Simulation summary

compound & system & method & remark & result \\
\hline
Si(111) covered by 1 ML Cl (one per top Si atom) & etch step H(g) → H (on its neighbour Si), with none of the surface's bonds parted (the first reaction of H• near the Si-Si back bond of (*Si)3SiCl), 1.15 nm² supercell & HSE06-D3(BJ)//r²SCAN+rVV10 with a ωB97M-V cluster correction & not checked against measurements & initial-state adsorption energy E$_{ads}$ (negative values indicate binding) 0.00 eV; E(product) − E(separated reactants) -0.16 eV \\
hydroxylated α-cristobalite SiO$_{2}$(101) with 4.9 single silanols per nm² & reaction O-Hf(NEtMe)3* + H2 → O-HfH(NEtMe)2* + HNEtMe (co-reactant's ligand exchange; following O-H* + Hf(NEtMe)4 → O-Hf(NEtMe)3* + HNEtMe; the grafted Hf is bonded to one O and one OH of the surface), 1.63 nm² supercell & r²SCAN+rVV10 & not checked against measurements & binding energy before reaction (negative if bound) -0.08 eV; reaction energy with both reactants and products at infinite separation 1.11 eV; energy of the separated products relative to the separated reactants, at the best site found 0.96 eV; pre-desorption reaction energy, from separated reactants to adsorbed products 0.45 eV; desorption energy of the gaseous product 0.66 eV \\